DFT-HSE06 run on SrAc2S2H4 (100) surface (space group I4/mmm), film thickness 4.2 Å finished: distance between the top and bottom atomic planes of the slab = 4.349 Å, minimum distance between any two atoms = 2.346 Å